| Crystal | Symmetry | System | Method | Result |
|---|---|---|---|---|
| GaAlSb2 | P3m1 | -1.5% biaxial strain in the (11-20) plane | LDA | frequency of the lowest Γ-point optical mode (negative values denote imaginary frequencies) 37.37 1/cm |
| Y2Sc2InN5 (yttrium scandium indium nitride) | I4/mmm | +0.5% biaxial strain in the (001) plane | rev-vdW-DF2 | theoretical E_gap 0.32 eV |
| TaTi7Si8 | Pmmm | - | PET-OMAD-S (machine-learned potential) | heat of formation -0.58 eV/atom |
| Ti-Ag-Cu compound Ti2AgCu | P4mm | +1.5% biaxial strain in the (001) plane | PBE | density of states at the Fermi level 0.619 states/eV per atom; mean carrier speed at the Fermi energy 3.565 10⁵ m/s; ΔE vs. the undeformed cell 2.995 meV/atom; ⟨σ∥⟩ (tension positive) 1.956 GPa |